First-principles data

BEEF-vdW run on Ru4IrCo (#156), uniaxial [11-20] strain of -1.6% finished: computed band gap = 0.00 eV
hybrid DFT (HSE06) run on ordered Mg0.75Cd0.25O (#166) finished: computed band gap = 3.81 eV
PBEsol+D3 run on Na2LiCa6N3S3 (C2/m) (remark: doubtful: it includes the strain energy of another functional's geometry) finished: formation energy = -1.45 eV/atom
PET-MAD-S 1.6+D3(BJ) (machine-learned potential) run on IAtCl2 (P-1) finished: lowest optical phonon at the zone centre (negative if imaginary) = 28.18 cm⁻¹
hybrid DFT (HSE06) run on Mg3GeS2Se2 (Cmmm) finished: computed band gap = 1.83 eV
DFT-PBEsol run on Ti5Co4Al (#123), biaxial ε_∥ = -2%, (110) plane finished: strain normal to the (110) plane = 2.132 %
DFT (r2SCAN) run on Hf2PtSi2 (#12), constrained to the Hf2NiSi2 lattice finished: elastic Debye temperature = 320.9 K
DFT (r2SCAN) run on Ge3C4 (#12) finished: lattice constant a = 13.78 Å, lattice constant b = 3.144 Å, lattice constant c = 7.818 Å, density = 5.648 g/cm³, mean distance to the nearest neighbour = 1.731 Å, β of the conventional cell = 112.5 °